Computed values

Task: estimate the HSE06 result for O vacancy in the vicinity of the a-In3GaZn2O8/a-HfO2 interface (a-In3GaZn2O8 side, 6.4 Å from interface 1, local coordination 1 Ga + 2 In + 1 Zn) (remark: one site in one model; a metastable level; the glass itself may hold the carrier; not converged with the cell's size; this method missed its lab check; includes rebonding).
Answer: vertical CTL (+1 → 0) referenced to the VBM of a-In3GaZn2O8 2.89 eV, E_rel (q: +1 → 0, after the vertical transition) 0.95 eV, vertical CTL (0 → +1) referenced to the VBM of a-In3GaZn2O8 0.06 eV, E_rel (q: 0 → +1, after the vertical transition) 1.87 eV and configuration coordinate displacement ΔQ for the +1/0 transition 18.6 amu^½ Å